{"compound": "diamond cubic silicon", "system": "complex of a substitutional Zn impurity and Co at an interstitial site (Zn_Si–Coᵢ), charge 0, spin 1/2, about Cs symmetry, nucleus: Co with 1 Zn at 2.40 Å and 9 Si at 2.46 to 2.84 Å, part of the defect and with the most spin", "method": "DD-PBE0 on HSE06 geometries", "remark": "transition-metal guests' couplings missed their lab check; the ground state is unsure; may be spin-contaminated; the orbital term is left out, and may be large", "isotropic HFC a_iso for cobalt-59 [MHz]": -176, "axial hyperfine interaction constant b for Co-59 (A∥ = a + 2b) [MHz]": -32.7}
{"compound": "rutile TiO2", "space_group": "P42/mnm", "system": "Co on Ti's site, charge +2, spin 3/2, about Cs symmetry, nucleus: Co with 6 O at 1.81 to 1.91 Å, part of the defect, 1.83 Å from the atom with the most spin", "method": "DD-PBE0 on HSE06 geometries", "remark": "transition-metal guests' couplings missed their lab check; a lower, rearranged state exists; the orbital term is left out, and may be large", "isotropic HFC a_iso for cobalt-59 [MHz]": -64.5, "axial hyperfine interaction constant b for Co-59 (A∥ = a + 2b) [MHz]": -21.4}
{"compound": "ordered Hf₀.₅Zr₀.₅O₂", "space_group": "Pc", "system": "Co at the Hf position (Co_Hf), polar orthorhombic phase, Hf and Zr in alternate (001) planes, charge -1, spin 2, about C1 symmetry, nucleus: Co with 6 O at 1.86 to 2.22 Å, part of the defect and with the most spin", "method": "HSE06", "remark": "transition-metal guests' couplings missed their lab check; the orbital term is left out, and may be large", "isotropic HFC a_iso for cobalt-59 [MHz]": -162, "axial hyperfine interaction constant b for Co-59 (A∥ = a + 2b) [MHz]": 47.0}
{"compound": "tetragonal SrTiO3", "space_group": "I4/mcm", "system": "Co on Ti's site, charge +1, spin 1, about C1 symmetry, nucleus: Co with 6 O at 1.75 to 1.99 Å, part of the defect and with the most spin", "method": "HSE06", "remark": "transition-metal guests' couplings missed their lab check; a lower, rearranged state exists; some of the distortion may be the host's own; the orbital term is left out, and may be large", "isotropic HFC a_iso for cobalt-59 [MHz]": -87.5, "axial hyperfine interaction constant b for Co-59 (A∥ = a + 2b) [MHz]": 66.9}